Computed values

## Ir1 Ru3 Sc4 (space group I4/mmm, No. 139)
DFT-r2SCAN results
spectral position of the reflectivity minimum: 680 nm
reflectance at the dip: 36 %